[HISS] Hf-site Ga near the a-HfO2/a-In3GaZn2O8 interface, 1.4 Å from interface 1 in a-HfO2, coordinated by 6 O (remark: one site in one model; the same calculation in HSE06 missed its lab check): transition level above valence band of amorphous In3GaZn2O8 (0/-1) = 0.76 eV